Computed values

[transition-state theory on r2SCAN+rVV10] methylated amorphous SiO2 (a model of SiOCH), with 2.8 Si-CH3 and 1.4 OH per nm², hexamethyldisilazane adsorbed, 1.45 nm² cell, gas at 10 Pa (remark: not checked against measurements; one patch of a glass that a learned potential made; the slab may have a lower form): log10 of the fractional coverage of physisorbed or chemisorbed intact molecules in equilibrium with the gas at 250 °C, not counting reactions = -6.1
[scalar-relativistic ωB97M-V] Ge–Ag pair (neutral atoms, isolated), lowest electronic state found, spin-unrestricted (remark: unlike r2SCAN's): twice the total spin projection (2S_z) at 1.5 Å = 1
[PBEsol ΔSCF on r2SCAN+rVV10 geometries] gaseous 3-hexyne, C atom (bonded to 2 C; one of 2 alike), isolated molecule: C 1s binding energy (referenced to the vacuum level, calibrated to one measured line) = 289.93 eV, C 1s CLS relative to C coordinated to 4 H in an isolated CH4 molecule = -0.91 eV
[ωB97M-V//ωB97X-D3(BJ)] gas-phase dissociation SnMe3(SiH3) → SnMe2(SiH3) + CH3 (remark: not checked against measurements): bond dissociation energy D_0 = 2.91 eV